We ran B1WC on K substituting for Ba in BaLaF5 (space group C2/c) (1 in 6) and found that its calculated largest gap near E_F is 8.475 eV, its calculated energy of the lowest unoccupied state relative to the highest occupied state is 0.000 eV, its total magnetic moment per cell is 1 μB and its highest spin magnetic moment among all atomic sites is 0.059 μB.
When Ge substituting for Ga (12-fold site) in HfIrGa5 (space group P4/mmm) (20% Ge) is calculated with WC, the mean density of states in a window of roughly ±0.4 eV centred on E_F is 0.352 states/eV per atom.
When an oxygen-on-fluorine substitution (OF) in scheelite-type LiBiF4 (1 in 16) is calculated with hybrid DFT (HSE06), the lattice parameter a is 5.272 Å, the c-axis lattice parameter is 11.27 Å, the mean distance between the dopant and the closest atom is 2.050 Å and the volume change per atom is -0.468 %.
When a neutral O vacancy in Sc2Ti2Sn2O (space group I4/mmm) (35-atom cell) is calculated with BEEF-vdW, the mean density of states in a window of roughly ±0.4 eV centred on E_F is 0.938 states/eV per atom.
When neutral yttrium on the magnesium site (YMg) in MgY3Zn4 (space group R-3m) (32-atom cell) is calculated with DFT (r2SCAN), the mean density of states in a window of roughly ±0.4 eV centred on E_F is 0.621 states/eV per atom.
When a neutral vacancy on the sodium sublattice (VNa) in NaBaHgBi (space group F-43m) (32-atom cell, from the pure elements) is calculated with PET-MAD-S 1.6 (machine-learned potential), the E_form is 1.28 eV.
When neutral tellurium on the selenium site (TeSe) (site 2 of 3) in ordered Cd0.2Hg0.8Se0.6Te0.4 (space group Cm) (30-atom cell, from the pure elements) is calculated with PET-OMAD-S (machine-learned potential), the E_form is 0.17 eV.
We ran hybrid DFT (HSE06) on a (1 0 0) slab of Ba4As2O (space group I4mm) (5.1 Å film) and found that its calculated minimum direct band gap is 1.173 eV.
When an arsenic-on-silicon substitution (AsSi) (site 4 of 11) in Si11C (space group P3m1) (9.09% As) is calculated with r2SCAN+rVV10, the mean density of states in a window of roughly ±0.4 eV centred on E_F is 0.264 states/eV per atom.
We ran DFT (r2SCAN) on a magnesium-on-titanium substitution (MgTi) in Ti2PdZn (space group I4/mmm) (1 in 18) and found that its mean density of states in a window of roughly ±0.4 eV centred on E_F is 1.075 states/eV per atom.
We ran DFT-PBEsol on Sc3S2 (space group R-3m) and found that its K_0 is 89 GPa.
We ran DFT (r2SCAN) on MgAu4Zn2Al (space group R-3m) and found that its lattice parameter a is 4.503 Å and its c-axis lattice parameter is 22.07 Å.
When a (11-20) slab of HfTi2SiC4 (space group P3m1) (6.7 Å film) is calculated with HISS, the CBM depth below vacuum is 2.69 eV.
When a neutral fluorine interstitial (F_{i}) in Ga7P3As2Sb2 (space group Cm) (42-atom cell, from the pure elements) is calculated with DFT (LDA) (remark: doubtful: it includes the strain energy of another functional's geometry), the E_form is -2.50 eV.
We ran MS0 on Ga2AlAsTe3 (space group Cm) and found that its CBM effective mass is 0.13 m_0.
When an iron-on-iridium substitution (FeIr) in Mg2IrInO6 (space group R3) (1 in 4) is calculated with PBEsol+SOC (remark: not the ground state; doubtful: the moment doesn't fit the electron count, so bands are partly filled on this k-mesh), the total magnetic moment per cell is 4.21 μB, the highest spin magnetic moment among all atomic sites is 2.277 μB and the maximum absolute local orbital moment is 0.066 μB.